We ran HSE06 hybrid DFT on a complex of hydrogen in an interstitial position and substitutional zinc in Si (most stable geometry for each charge state) (remark: it may have changed its form) and found that its strain-induced change in formation energy of the defect in charge state -1 with the Fermi level at the valence band maximum, most favourable orientation, (001) biaxial strain of +2% is -357 meV. When nickel at the gallium position in GaAs (most stable geometry for each charge state) is calculated with HSE06 hybrid DFT (remark: a charge isn't stable at this strain), the formation energy relative to the unstrained crystal at +2% biaxial strain in the (001) plane, most stable orientation, defect charge 0 is 33 meV.